DFT-PBEsol predicts that Ga2Al3O8 in C2/m has a θD from the mean sound velocity of 654.1 K.
DFT-r2SCAN predicts that the (110) surface of BaGeAs2 in I-42d (10.5 Å film) has an E_surf of 0.4 J/m^2.
BLYP gives a neutral Pt vacancy (13-fold site) in SrPt4B in P6/mmm (36-atom cell, from the pure elements) (remark: doubtful: it includes the strain energy of another functional's geometry) an energy of formation of 1.0 eV.
DFT-HSE06 predicts that a (110)-oriented surface of CuV2O6 (copper metavanadate) in P-1 (slab thickness = 9.6 Å) has a calculated VBM–CBM gap of 3.1 eV.
BEEF-vdW predicts that the (100) surface of MgHf2In3 in Cmmm (4.2 Å film) has a DOS within ~0.2 eV of EF of 1.037 states/eV per atom.
DFT-HSE06 predicts that a (11-20)-oriented surface of Ba2PtGa in R3m (slab thickness = 6.7 Å) has a work function φ of 2.5 eV.
PET-OMAD-S+D3(BJ) (machine-learned potential) predicts that Cs2NbSeCl5 in I4mm has a formation energy of -1.7 eV atom⁻¹.
PET-OMat-S (machine-learned potential) gives a neutral Ni vacancy (next to 12 Ni) in PdNi7 in Fm-3m (32-atom cell, Ni-rich) an energy of formation of 1.6 eV.
r2SCAN+rVV10 predicts that Fe substituting for Mg in akimotoite (MgSiO3) in R-3 (1 in 8) has a total spin moment per cell of 4 μ_B and a maximum local spin moment of 3.468 μ_B.
r2SCAN+SOC gives W2Mo2Ir3Pt in Pmm2 a DOS within ~0.4 eV of EF of 0.553 states/eV per atom.
DFT-r2SCAN predicts that a neutral Si antisite on the Pd site (Si_Pd) in CaPd2SiP in I4mm (25-atom simulation cell) has a DOS within ~0.4 eV of EF of 0.340 states/eV per atom.
DFT (LDA) gives Ti replacing Hg (Ti_Hg) in zinc-blende mercury selenide (1 out of 16) (remark: doubtful: the moment doesn't fit the electron count, so bands are partly filled on this k-mesh) a calculated ε(lowest unoccupied) − ε(highest occupied) of 0.000 eV.